Calculated properties

formula	space group	theory	remark	result
ordered Ta0.2Nb0.8N	Amm2, no. 38	PBEsol	-	bulk elastic modulus 343 GPa
double perovskite Ba2ScTaO6	Fm-3m	HSE06+BSE	-	binding energy of the lowest Q = 0 exciton 0.479 eV; refractive index n at 589 nm with electron-hole interaction 2.265
Zn3MnBa4Ge4	I-42m, no. 121	PBEsol	-	E_f -0.44 eV atom⁻¹
CdGe3I8	R-3m	TPSS	doubtful: it includes the strain energy of another functional's geometry	E_f -0.49 eV atom⁻¹
CuGePS	R3m, no. 160	PBEsol	-	mean atomic volume 18.4 Å3/atom
Rh4As4Se3S	Cm	r²SCAN+D3(BJ)-ATM	-	mean atomic volume 17.8 Å3/atom
La3NiAl5	P-62m	SCAN	-	mean density of states in a window of roughly ±0.2 eV centred on EF 0.601 states/eV per atom
Cd5S3SeTe	R3m, no. 160	r²SCAN+D3(BJ)-ATM	doubtful: the gap is so narrow that the bands may be inverted	harmonic mean of the directional hole effective masses 0.279 m_0